First-principles data

[LDA] Mo2Nb2Se6TeS (P3m1) (remark: doubtful: the cell and its end members may not have kept one structure): excess enthalpy over a mechanical mixture of P3m1 NbMoSe3Te and P3m1 NbMoSe3S = 3.625 meV per atom